Task: estimate the r²SCAN result for Nb₂Co₇ (Fmmm, orthorhombic).
Answer: net spin moment 1.09 μ_B/atom

Q: What does r²SCAN give for Sc₁₁Cu₄Al₉ (Cmmm, orthorhombic)?
A: The net spin moment is 0.00 μ_B/atom.

Task: estimate the r²SCAN result for CrCo2Pt9 (P4/mmm).
Answer: net spin moment 0.00 μ_B/atom

Q: What does r²SCAN give for TiNb₁₅ (Pm3̄m, cubic)?
A: The net spin moment is 0.00 μ_B/atom.

Task: estimate the r²SCAN result for Ru₄PtGa₅ (P4/mmm, tetragonal).
Answer: net spin moment 0.03 μ_B/atom

Q: What does r²SCAN give for Ti₂TaCo₃ (P4/mmm, tetragonal)?
A: The net spin moment is 0.62 μ_B/atom.

Task: estimate the r²SCAN+U result for strontium cobalt tungstate (P2₁/c, monoclinic).
Answer: net spin moment 0.00 μ_B/atom

Q: What does r²SCAN+U give for Ba2YbWO6 (P-1)?
A: The net spin moment is 0.00 μ_B/atom.

Q: What does r²SCAN+rVV10 give for La4CBiTe (Cmcm)?
A: The net spin moment is 0.00 μ_B/atom.

Task: estimate the r²SCAN result for TaCoRu₂ (P4/mmm, tetragonal).
Answer: net spin moment 0.00 μ_B/atom

Task: estimate the r²SCAN result for Ca₃Fe₂Ge₄ (C2/m, monoclinic).
Answer: net spin moment 0.00 μ_B/atom

Task: estimate the r²SCAN result for Ba3AgGa (C2/m).
Answer: net spin moment 0.04 μ_B/atom

Q: What does r²SCAN give for Ni₂IrPd (Pmmm, orthorhombic)?
A: The net spin moment is 0.00 μ_B/atom.

Q: What does r²SCAN+U+rVV10 give for TlPbMnBr₅ (C2/c, monoclinic)?
A: The net spin moment is 0.00 μ_B/atom.

Q: What does r²SCAN+rVV10 give for C₂₄H₂₂Cl₂CoN₆O₂ (P1̄, triclinic)?
A: The net spin moment is 0.05 μ_B/atom.

Q: What does r²SCAN+U give for RbFePaO4 (Imma)?
A: The net spin moment is 0.00 μ_B/atom.

Task: estimate the r²SCAN result for Y4RuSn (C2/c).
Answer: net spin moment 0.10 μ_B/atom

Q: What does r²SCAN give for La₄AsN₂ (Cmcm, orthorhombic)?
A: The net spin moment is 0.06 μ_B/atom.

Task: estimate the r²SCAN result for HfMn2Al10 (Cmcm).
Answer: net spin moment 0.00 μ_B/atom

Q: What does r²SCAN+U give for UTaO₅ (P222₁, orthorhombic)?
A: The net spin moment is 0.00 μ_B/atom.

Task: estimate the r²SCAN result for Rb3TlF7 (Cm).
Answer: net spin moment 0.09 μ_B/atom

Q: What does r²SCAN give for RhPd₂Cu₅ (I4/mmm, tetragonal)?
A: The net spin moment is 0.05 μ_B/atom.

Task: estimate the r²SCAN result for SrNi₂Rh (R3̄m, rhombohedral).
Answer: net spin moment 0.19 μ_B/atom

Q: What does r²SCAN+U give for Na₂CuGaF₇ (C2/c, monoclinic)?
A: The net spin moment is 0.00 μ_B/atom.

Q: What does r²SCAN give for RbAgRu₂O₈ (C2/m, monoclinic)?
A: The net spin moment is 0.17 μ_B/atom.

Q: What does r²SCAN give for CrSbSe (P21/c)?
A: The net spin moment is 0.00 μ_B/atom.

Task: estimate the r²SCAN result for AgZrTiS4 (Imm2).
Answer: net spin moment 0.13 μ_B/atom

Q: What does r²SCAN give for GdY₂Mg₃Ru₂Pt (Amm2, orthorhombic)?
A: The net spin moment is 0.00 μ_B/atom.

Task: estimate the r²SCAN result for Zn3Al2Cr12Se24 (I-4m2).
Answer: net spin moment 0.88 μ_B/atom

Q: What does r²SCAN give for TaCrP4 (Cm)?
A: The net spin moment is 0.00 μ_B/atom.

Q: What does r²SCAN give for Ca2Co12P7 (P-6)?
A: The net spin moment is 0.36 μ_B/atom.

Task: estimate the r²SCAN result for CrZnAl₂ (I4̄m2, tetragonal).
Answer: net spin moment 0.00 μ_B/atom